Crystal	Space group	Case	Theory	Remark	Result
Si2 Ta3	P4/mbm, tetragonal	-	SCAN+rVV10	-	N(E) within ~0.4 eV of E_F 0.492 states/eV per atom
SnHgSe2	R3m	sheet, 2 layers	LDA	doubtful	E_vac − E_VBM 4.62 eV
(110) double perovskite NaBa2O6I surface	-	11.7 Å film	r2SCAN	-	theoretical energy band gap 2.96 eV
S3 Sc2	P-3m1, trigonal	2D form, 1 layer	rev-vdW-DF2	-	formation enthalpy -1.99 eV per atom
Al3 In1 P1 Sb3	Pmm2, orthorhombic	-	HSE06	-	theoretical largest E_g near the Fermi energy 1.117 eV; theoretical HOMO-LUMO gap 1.117 eV
Ge2 H6 K1 Rb1	Pm, monoclinic	-	PBEsol	-	m_e* 0.78 m₀
S2 Sn1	I41/amd, tetragonal	rhenium replacing tin, 1 in 8	r2SCAN	-	a 7.358 Å; unit-cell parameter c 10.39 Å; mean dopant-site bond length (CN = 6) 2.429 Å; atomic volume change ΔΩ/Ω_0 -1.068 %
Co1 Mn1 Si1 V1	F-43m, cubic	-	LDA+SOC	-	magnetic moment per atom 0.20 μB per atom